First-principles data

Formula & Space group & System & Functional & Remark & Result \\
\hline
F7GdZr & P21 & Gd 3d5/2 XPS peak & HSE06 & - & BE relative to the VBM 1178.74 eV \\
BaCu2O7Si2 & Pnma & Cu 2p XPS peak, reference: copper, in space group 225 & r2SCAN & Divalent Cu's line probably comes out about 2 eV too low, so even the shift's sign may be wrong & BE relative to the VBM 931.15 eV; XPS chemical shift -1.55 eV; final-state part of the XPS binding energy shift -0.90 eV \\